Task: estimate the r2SCAN+rVV10 result for aluminum- and scandium-doped Pca2_1 Hf0.5Zr0.5O2 with the two dopants on 3.12% and 3.12% of the cation sites respectively and 1.56% of the O sites vacant for charge compensation (zero stress, one Hf15Zr15AlScO63 special quasirandom structure (SQS)).
Answer: mean Bader net atomic charge on aluminum 2.58 e, mean Bader net atomic charge on hafnium 2.73 e, mean Bader net atomic charge on zirconium 2.69 e, mean Bader net atomic charge on scandium 2.14 e and mean Bader net atomic charge on oxygen -1.36 e

Q: What does DFT-PBEsol give for YNiGe2 (space group Cmcm) (at the r2SCAN equilibrium geometry, lattice constants ordered a < c < b)?
A: The average Fermi velocity is 6.03 ×10⁵ m/s.

Task: estimate the DFT-r2SCAN result for the Pb(Hf) defect in m-HfO2 (remark: this charge state isn't settled).
Answer: Q_Bader(Pb), q = +2 2.21 e

Task: estimate the scalar-relativistic r2SCAN result for the zirconium–indium neutral-atom pair in isolation (lowest-energy state found, ratio of the interatomic potential to the unscreened nuclear repulsion) (remark: not checked against measurements).
Answer: screening function of the repulsive pair potential at 0.3 Å 0.122, screening function of the repulsive pair potential at 0.35 Å 0.0977, screening function of the repulsive pair potential at 0.4 Å 0.0771, screening function of the repulsive pair potential at 0.45 Å 0.0616, screening function of the repulsive pair potential at 0.5 Å 0.0503 and screening function of the repulsive pair potential at 0.6 Å 0.0348

Task: estimate the DFT (LDA) result for rutile TiO2 with 1 Hf for Ti in 8 formula units ((101) film clamped to the lattice of RuO2, space group P-1, the ideal rutile cell's axes) (remark: the same calculation in PBEsol on the r2SCAN+rVV10 structure missed its lab check; for one orientation of the dopants).
Answer: optical relative permittivity parallel to a 7.24, relative permittivity at optical frequencies for E ∥ b 6.97 and clamped-ion dielectric constant in the c direction 8.19

Q: What does DFT-r2SCAN give for half-Heusler MgPtSb (space group F-43m) (r2SCAN structure)?
A: The ballistic conductance per unit area across the (001) plane is 0.653 ×10¹⁵ S/m², the ballistic conductance per unit area across the (110) plane is 0.637 ×10¹⁵ S/m² and the ballistic conductance per unit area across the (111) plane is 0.667 ×10¹⁵ S/m².

Q: What does DFT-r2SCAN give for interstitial C at the Σ7 (321)[-111] symmetric tilt grain boundary in CsCl-type NiAl (1.09 solute atoms per nm²)?
A: The minimum C-Ni distance is 1.96 angstrom, the minimum C-Al distance is 2.15 angstrom, the q_Bader(C solute) is -2.12 e and the expansion normal to the boundary relative to the clean boundary is 0.03 angstrom.

Q: What does DFT-PBEsol give for the (32-52) twin grain boundary in WC-structure MoP (remark: not checked against measurements)?
A: The grain-boundary energy, γ_GB is 1.694 J m⁻².

Task: estimate the r2SCAN+rVV10 result for an adsorbed platinum cluster of 4 atoms on single-layer MoS2 (before reaction with the surface) (remark: this method missed its lab check).
Answer: energy of the heaped or upright form less the flat-lying form -1.42 eV

Task: estimate the ωB97M-V/SMD//B3LYP-D4 with 12 explicit outer waters result for [Ta(C2O4)(OH)3(H2O)] in water (octahedral, singlet, ligand bound by 2 carboxyl O; ligand, in any protonation state: oxalate).
Answer: total IAO charge of the explicit outer hydration shell 0.17 e

Task: estimate the DFT-r2SCAN result for Sn on In's site next to interstitial O in InGaZnO4 (space group P2/m) (Ga and Zn ordered in rows, charge +1, on the In site with 6 O at 2.15 to 2.21 Å and the O site with 1 Ga at 1.94 Å and 3 In at 2.21 to 2.23 Å, atom: Sn with 6 O at 2.05 to 2.13 Å, part of the defect).
Answer: Sn Bader charge q (ground state) 2.50 e

Task: estimate the DFT-r2SCAN result for the bcc Mo Σ3(111)[1-10] symmetric tilt grain boundary with interstitial N (coverage of 1 N per 0.17 nm² of grain boundary, strained in tension perpendicular to the boundary at 0 K without Poisson contraction, 30-site bicrystal supercell with a smallest lateral dimension of 4.5 Å and boundaries separated by 14 Å) (remark: a rearranged structure's, as it gave way in part first, so it may depend much on the loading steps).
Answer: mean lateral stress (at the highest normal stress, tension positive) 20.1 GPa and shear stress on the boundary plane (at the highest normal stress) 0.0 GPa